[r2SCAN+U] CrMn2SbO6 (R3): formation energy per atom = -2.0 eV per atom